Calculations on an oxygen–hafnium divacancy in ferroelectric orthorhombic HfO2 with HSE06 (remark: the host may rearrange around v_Hf–v_O(0)) yield a metastable transition level above valence band (0/-1) of 1.59 eV and a metastable transition level below conduction band (0/-1) of 4.49 eV.